DFT results

According to HSE, Cs2Cu3SnF12 in R-3m has a calculated band gap of 4.67 eV.